Calculated properties

According to r²SCAN+U, CaMg14MnO16 in #47 has a density of states effective mass for electrons of 0.36 m_0, an effective density of states for electrons at T = 300 K of 5.5e+18 cm⁻³, a ΔE to next CB (same spin) of 1.38 eV, a m_h* of 7.2 m_0, a m*_DOS,h of 10 m_0 and an effective density of states in the valence band at 300 K of 8e+20 cm⁻³. According to r2SCAN, Hf4SnC2Te in #187 has a Hf-5d N(E_F) per eV per Hf atom of 0.40, a Sn-5s N(E_F) per eV per Sn atom of 0.036, a Sn-5p N(E_F) per eV per Sn atom of 0.32, a C-2p N(E_F) per eV per C atom of 0.057, a Te-5s N(E_F) per eV per Te atom of 0.016 and a Te-5p N(E_F) per eV per Te atom of 0.054. At the r2SCAN level, TiPd3Sn in #63 shows an imaginary part of the dielectric constant due to interband transitions at 0.5 eV of 30, an imaginary part of the dielectric constant due to interband transitions at 0.75 eV of 29, an imaginary part of the dielectric constant due to interband transitions at 1 eV of 28, an imaginary part of the dielectric constant due to interband transitions at 1.25 eV of 21, an imaginary part of the dielectric constant due to interband transitions at 1.5 eV of 26 and an imaginary part of the dielectric constant due to interband transitions at 2 eV of 20. At the r²SCAN+rVV10 level, Ba2GaSbO in P21/m shows a band gap pressure coefficient of -32.6 meV/GPa, a theoretical band gap volume deformation potential of 1.21 eV, a theoretical V(∂E_g^dir/∂V) of 1.28 eV and a hydrostatic bulk modulus of 37.2 GPa. At the r²SCAN+U shifted to the HSE06 gap level, Mn3Cr3Nb2O16 in #1 shows a RI (long-wavelength limit) of 2.41, an ε_∞ of 5.81, a refractive index n (λ = 589 nm) of 2.82, a Δn (long-wavelength limit) of 0.259, a Δn at 589 nm of 0.961 and an optical absorption edge at 1 μm⁻¹ (direct transitions only) of 2.01 eV. According to r2SCAN, MnNi4Ga3 in #166 has a nearest-neighbour Ni–Ga distance of 2.45 angstrom and a nearest-neighbour Mn–Ni distance of 2.51 angstrom. At the r2SCAN level, Sc2Sn in #194 shows a tin site moment of -0.09 μB. According to r2SCAN, LiCeZr2N4 in #63 has a maximum local spin magnetic moment μ_spin within a sphere of 0.66 μB. According to r2SCAN, BaPd4SnAs2 in #123 has a Ba 5p orbital occupancy per atom of 6.0, a centroid of the occupied Ba 5p PDOS (E_F = 0) of -13.29 eV, a Pd 4d orbital occupancy per atom of 9.3, a centroid of the occupied Pd 4d PDOS (E_F = 0) of -3.10 eV, a Sn 5s orbital occupancy per atom of 1.4 and a centroid of the occupied Sn 5s PDOS (E_F = 0) of -7.95 eV. According to r2SCAN, LaCuTa2O7Cl in #123 has a m_e* of 3.30 m_0. According to r²SCAN+rVV10, AuSn2Te in #160 has an imaginary part of the dielectric constant due to interband transitions at 3 eV of 11 and an imaginary part of the dielectric constant due to interband transitions at 5 eV of 4.0. At the r²SCAN+rVV10 level, YSn2Bi in P4/mmm shows a density of states at the Fermi level of 0.42 per eV per atom. At the r²SCAN+rVV10 level, C24H16Cd2N18 in #2 shows an elastic modulus c44 of 4.7 GPa, an elastic modulus c55 of 4.8 GPa, an elastic modulus c66 of 8.8 GPa, an elastic modulus c14 of 2.6 GPa, an elastic modulus c15 of 3.6 GPa and an elastic modulus c16 of 5.9 GPa. At the r²SCAN+U level, Ca2CuIrO6 in #2 shows a mean atomic volume of 11.7 Å3/atom. According to r2SCAN, Ca4RhAu in #15 has an avg. Bader vol. (Ca) of 18.4 Å3, an avg. Bader vol. (Rh) of 41.2 Å3 and an avg. Bader vol. (Au) of 54.8 Å3. At the r2SCAN level, BaZn3Sn3 in #166 shows an interband ε_2 averaged over 800–2500 nm of 37. According to r2SCAN, SrYNiSe3 in C2/m has an electric field gradient V_zz at Sr of 2.35 ×10²¹ V/m², a η of the EFG at Sr of 0.86, a magnitude of the Sr quadrupole coupling constant of 17.3 MHz, a highest-frequency Sr NQR line of 2.71 MHz, an electric field gradient V_zz at Ni of 12.7 ×10²¹ V/m² and a η of the EFG at Ni of 0.19. According to r²SCAN+rVV10, C26H34Cl4NOPPd in #1 has an avg. Bader vol. (Cl) of 31.2 Å3. At the r2SCAN level, NiRh4Ge2 in R-3m shows a CIELAB lightness of 79, a CIELAB a* (+ red, − green) of 0.00, a color parameter b* of 2 and a C* (CIELAB color) of 2. According to r²SCAN+rVV10, BaAg2SiTeSe3 in #8 has a m_e* along b of 0.15 m_0, an electron effective mass m_e* at 3° from the (001) normal of 0.17 m_0 and an electron m* at 3° relative to the a axis of 0.29 m_0. According to r2SCAN, Hf4ZnSnC2 in #187 has an unscreened plasma energy of the conduction electrons of 3.81 eV, a minimum Drude plasma frequency over polarization directions of 1.44 eV, a lowest plasmon energy of 16.87 eV, a plasmonic figure of merit −ε′/ε″ at 633 nm of 0.04, a fraction of incident sunlight absorbed by an opaque specimen of 45 % and a daylight transmittance of a 10 nm film of 30 %. At the r2SCAN level, InTa7O19 in #188 shows a m_e* of 1.70 m_0. At the r2SCAN level, K2SnO3 in #62 shows a hole eff. mass (a direction) of 3.7 m_0 and a m_h* (∥ c) of 5.1 m_0. At the r²SCAN+rVV10 level, La6As5F in #12 shows an As 4p orbital occupancy per atom of 3.7, a centroid of the occupied As 4p PDOS (E_F = 0) of -2.53 eV, a F 2p orbital occupancy per atom of 5.6 and a centroid of the occupied F 2p PDOS (E_F = 0) of -6.78 eV.